Within PBEsol, TiZrB4 [P6/mmm] is found to have a density of states within about 0.2 eV of the Fermi level of 0.124 states/eV per atom, a Drude plasma energy (mean over directions) of 4.011 eV, a Drude plasma energy (in the basal plane) of 4.217 eV, a Drude plasma energy (along c) of 3.564 eV, a resistivity times mean free path, ρλ (mean over directions) of 22.20 10⁻¹⁶ Ω m² and a resistivity times mean free path, ρλ (in the basal plane) of 19.59 10⁻¹⁶ Ω m².
CdNaAgSiS4 [I-4] was studied in Hartree-Fock, where its bulk modulus equals 43 GPa.
Within PBEsol, RuNbP [F-43m] is found to have a bulk modulus of 217 GPa.
Ca3SSe2 [P-3m1] was studied in PBEsol, where its energy of formation equals -2.10 eV per atom.
Sc6SiGeC2 [Fm-3m] ((001) in-plane biaxial strain of -0.8%) was studied in SevenNet-0 (machine-learned potential), where its lowest optical phonon at the zone centre (negative if imaginary) equals -92.75 cm⁻¹.
NiRu2W [I4/mmm] was studied in PBEsol, where its volume equals 13.3 Å³ per atom.
Within PBEsol, SnRuCoMn [Pmmm] is found to have a density of states within about 0.4 eV of the Fermi level of 0.619 states/eV per atom, a spin polarisation near the Fermi level of 49.72 %, a highest zone-centre vibration of the computed cell of 291.3 cm⁻¹, a largest spin moment on one atom of 3.295 μB and an energy of mixing from MnCo2Sn and MnRu2Sn in the P4/mmm structure of 40.59 meV/atom.
Within r²SCAN, CuPtSr2As2 [P-6m2] (remark: doubtful) is found to have a resistivity from phonons at 300 K (in the basal plane) of 27.59 μΩ cm and an electrons' mean free path at 300 K of 6.856 nm.